ScLuS3 (R-3c); DFT-PBE; E_f: -1.74 eV per atom
In7NP3As3 (Imm2), (001) biaxial strain, ε = -0.75%; DFT-PBEsol; unit-cell edge length a: 4.113 Å; b: 4.116 Å; c-axis length: 40.81 Å; ρ: 5.459 g/cm^3; average nearest-neighbor distance: 2.499 Å; distance from arsenic to the closest atom in its first coordination shell: 2.592 Å
NbReS2Se2 (P3m1); PBE+D3(BJ); electronic density of states near the Fermi level (within about 0.2 eV): 0.724 states/eV per atom; spin polarization P close to the Fermi level: 12.02 %; largest atomic spin magnetic moment: 0.310 Bohr magnetons
VHfF7 (P21); PBE+U; unit-cell edge length a: 5.461 Å; b: 5.312 Å; c-axis length: 9.194 Å; lattice parameter β (conventional cell): 97.60 deg
GeSi3 (Cm), ε_[100] = -0.75%, uniaxial; DFT-PBEsol; unit-cell edge length a: 20.04 Å; b: 3.898 Å; c-axis length: 6.729 Å; ρ: 3.149 g/cm^3; average nearest-neighbor distance: 2.357 Å; distance from silicon to the closest atom in its first coordination shell: 2.340 Å
CdV2O6 (C2/m); DFT-PBEsol; electron band mass: 3.60 m₀
HfTe2 (P-3m1); DFT (LDA); electronic density of states near the Fermi level (within about 0.2 eV): 0.309 states/eV per atom; mean Fermi velocity ⟨vF⟩: 5.598 10⁵ m/s
LaTaO4 (P2/c), +1% uniaxial strain along [001]; DFT-r2SCAN; calculated energy band gap: 4.44 eV